{"compound": "tetragonal MoMn₂GaN", "space_group": "P4/mmm, no. 123", "method": "r²SCAN", "nearest neighbours (Mn–N) [Å]": 1.97, "nearest neighbours (Mo–N) [Å]": 2.05, "nearest neighbours (Mo–Ga) [Å]": 2.78}
{"compound": "ScAgGa", "space_group": "P-6m2", "method": "r²SCAN", "nearest neighbours (Ag–Ga) [Å]": 2.59, "nearest neighbours (Sc–Ag) [Å]": 3.03}
{"compound": "monoclinic Fr₂TeO₂F₄", "space_group": "C2/m, no. 12", "method": "r²SCAN", "nearest neighbours (Te–O) [Å]": 1.80, "nearest neighbours (Te–F) [Å]": 1.96, "nearest neighbours (Fr–O) [Å]": 3.23}
{"compound": "monoclinic CsK₂HgF₆", "space_group": "P2₁/c, no. 14", "method": "r²SCAN", "nearest neighbours (Hg–F) [Å]": 2.08, "nearest neighbours (K–F) [Å]": 2.56, "nearest neighbours (Cs–F) [Å]": 2.83}